Q: What does HSE06 ΔSCF on r2SCAN+rVV10 geometries give for a C atom (in C5H13O2Si; bonded to 3 H and O; 2.1 Å above the adsorbate-free surface's top heavy atom) of the adsorbed product of the step N-H* + Si(nPr)(OMe)3 → N-Si(nPr)(OMe)2* + MeOH on NH<sub>2</sub>/NH-terminated β-Si<sub>3</sub>N<sub>4</sub>(0001) with 6.0 NH<sub>2</sub> nm⁻² and 6.0 NH nm⁻² (coverage 0.67 per nm²) (remark: not checked against measurements; the product may have lower forms)?
A: The core-level C 1s binding-energy shift (relative to C bonded to 3 H and O in gaseous Si(nPr)(OMe)3) is -1.67 eV.

Q: What does PBE0-D3(BJ) give for gaseous SnH3I?
A: The Sn-H internuclear separation (center-ligand) is 1.702 angstrom, the Sn-I internuclear separation (center-ligand) is 2.686 angstrom, the intrinsic atomic orbital partial charge on the central tin is 0.63 e and the Bader charge of the central Sn atom is 1.40 e.

Task: estimate the B3LYP-D4/C-PCM result for the fifth transition state in the aqueous cleavage of the Si-N bond of Si(OSiH3)2(NH2)-NHSiH3 (a cluster model of silicon oxynitride) by F⁻ (3 further explicit waters, etchant at 1 mol/L, associative path; at this point: H transfer).
Answer: d(Si–N) for the bond to the leaving group 2.031 angstrom and imaginary frequency (absolute value) 834 cm⁻¹

Q: What does r2SCAN meta-GGA give for D022-TiGa3 (I4/mmm) (remark: not checked against measurements)?
A: The (ρ₀λ)_a, constant mean free path is 14.0 ×10⁻¹⁶ Ω m², the c-axis ρ₀λ figure of merit in the constant-mean-free-path approximation is 15.1 ×10⁻¹⁶ Ω m² and the directionally averaged resistivity–mean free path product, constant-λ approximation is 14.3 ×10⁻¹⁶ Ω m².

Q: What does RPBE on r2SCAN geometries give for gallium impurity atoms dissolved in TiSi<sub>2</sub> (No. 70) (rich limits set by the pure elements or spontaneous vacancies, ignoring other compounds) (remark: not checked against measurements)?
A: The activation energy for interstitial diffusion at equilibrium under Ti-rich conditions, referenced to the most stable site is 3.44 eV and the activation energy for interstitial diffusion at equilibrium under Si-rich conditions, referenced to the most stable site is 2.67 eV.

Task: estimate the LAK on r2SCAN geometries result for the metal with the most spin at an O vacancy (charge +1) in amorphous 1:1:4 indium-gallium-zinc oxide (remark: not checked against measurements; a learned potential made the glass; the isotropic part lacks core polarization; such forms are almost never the stable ones; some sites may ionize in a larger cell).
Answer: isotropic ⁶⁹Ga hyperfine coupling (mean over 9 sites where that is Ga) 1713 MHz, isotropic ⁶⁹Ga hyperfine coupling (lowest of 9 sites where that is Ga) 970 MHz, isotropic ⁶⁹Ga hyperfine coupling (highest of 9 sites where that is Ga) 2506 MHz and scatter (1σ) of the isotropic ⁶⁹Ga hyperfine coupling (over 9 sites where that is Ga) 470 MHz

Q: What does PBEsol on HSE06 geometries give for the F<sub>i</sub>–V<sub>Ge</sub> center in zinc-blende Si<sub>0.5</sub>Ge<sub>0.5</sub> (an ordered alloy, charge -2, spin 1/2, about Cs symmetry, nucleus: Si with 1 F at 1.62 Å and 3 Si at 2.33 to 2.34 Å, part of the defect, 4.12 Å from the atom with the most spin) (remark: the isotropic part lacks core polarization)?
A: The isotropic hyperfine interaction with the ²⁹Si nucleus is -0.32 MHz and the ²⁹Si anisotropic HFCC A<sub>aniso</sub> (A∥ = A<sub>iso</sub> + 2A_aniso) is -0.59 MHz.

Q: What does TASK give for near-interface oxygen vacancy in a-ZrO<sub>2</sub>/a-Al<sub>2</sub>O<sub>3</sub> (0.1 Å into the amorphous Al2O3 from interface 1, at a site bonded to 1 Al + 2 Zr) (remark: one site in one model; shallow levels aren't counted; the defect moves or rebonds away from this site; a lower structure may be missing)?
A: The equilibrium charge state for E<sub>F</sub> = E<sub>VBM</sub> of a-ZrO<sub>2</sub> is 2 e and the equilibrium defect charge in the n-type limit, E<sub>F</sub> = E<sub>C</sub> of amorphous ZrO<sub>2</sub> is 1 e.

Q: What does B2GP-PLYP-D3(BJ)//ωB97X-D3(BJ) give for the gas-phase dissociation SiF3(NHtBu) → SiF2(NHtBu) + F (remark: not checked against measurements)?
A: The bond dissociation energy at 0 K is 6.97 eV.

Task: estimate the DD-r2SCAN result for the V<sub>O</sub>–V<sub>In</sub> center in ZnGaInO<sub>4</sub> (No. 10) (with its cations ordered, in its lowest form at each charge) (remark: not checked against measurements).
Answer: minimum eigenvalue of the elastic dipole tensor P(q = -1), electron chemical potential at the VBM (positive for a defect that expands the host) -2.6 eV, middle eigenvalue of the elastic dipole tensor, charge state -1, E<sub>F</sub> at the valence band maximum (positive for lattice expansion) 3.7 eV and P<sub>1</sub> in the -1 charge state for E<sub>F</sub> = E<sub>v</sub> (elastic dipole principal values ordered P<sub>1</sub> ≥ P<sub>2</sub> ≥ P<sub>3</sub>, positive for dilatation of the crystal) 6.0 eV

Task: estimate the r2SCAN+rVV10 result for t-HfO<sub>2</sub> (space group P42/nmc) with 6.25% Si on cation sites and 3.12% uncompensated V_O per O site (stress-free, one quasi-random Hf30Si2O62 cell) (remark: this method missed its lab check; the tetragonal cell is distorted, and is tetragonal only on average; the cell is held, and may deform if free; functionals disagree widely).
Answer: ⟨ε^S⟩, static relative permittivity 76.6, ε<sub>min</sub>^S (static, smallest principal value) 19.5, intermediate principal component of the static permittivity tensor (clamped) 56.7 and largest principal static dielectric constant at fixed strain 153.7

Q: What does r2SCAN on r2SCAN+rVV10 geometries give for intact adsorbed pyridine on p(2×1)-O/Mo(110) (0.5 ML, threefold hollow) (coverage 0.89 per nm²)?
A: The post-adsorption work function φ is 3.83 eV.

Q: What does rev-vdW-DF2 give for H<sub>2</sub>(ads) + I(ads) → HI(ads) + H(ads) on N/Ti-terminated TiN(100) (remark: not checked against measurements)?
A: The ΔE<sub>r</sub> (each adsorbed species calculated separately) is 1.85 eV.

Q: What does HSE06 hybrid DFT give for an O vacancy holding one H (charge 0; as H on metal; the missing O was bonded to 1 In, 1 Ga and 2 Zn; nearest metals Zn at 1.7 Å, Zn at 1.9 Å, Ga at 2.2 Å, In at 2.3 Å and Zn at 2.8 Å) in amorphous 1:3:6 indium-gallium-zinc oxide (remark: not checked against measurements; a learned potential made the glass; it may ionize in a larger cell)?
A: The energy relative to the average of the two neighboring charge states (positive if this form is never stable) is 0.73 eV.

Q: What does r2SCAN+rVV10 on r2SCAN geometries give for cleavage through a sheet of Ge on Si sites in the (111) plane of Si (Fd-3m) (1.95 Ge per nm² or 1 per 4 primitive cells of the plane, neutral cell, cut between atomic planes 2.36 Å apart) (remark: not checked against measurements)?
A: The change in rigid work of separation per Ge atom relative to the pure crystal is -0.15 eV, the rigid-block cohesive strength estimated at the separation of maximum traction in r2SCAN is 22.4 GPa and the relative change in peak traction compared with the pure crystal, estimated at the r2SCAN peak opening is -1.5 %.

Q: What does r2SCAN+rVV10 give for an N atom (bonded to H and 2 Si, and to Si of the surface) of intact adsorbed SiMe3(NHSiMe3) on dried amorphous SiO2, with strained, exposed Si and 1.4 free OH per nm² (coverage 0.69 per nm²) (remark: one small patch, and a learned potential made the glass; the surface is metastable, as it has a lower form)?
A: The bond distance R(N–H) is 1.03 angstrom, the shortest N–Si bond length is 1.84 angstrom, the length of the longest nitrogen–silicon bond is 1.86 angstrom, the N(adsorbate)-Si(surface) bond distance is 1.91 angstrom and the vertical offset Δz from the highest non-H atom of the pre-adsorption surface is 0.3 angstrom.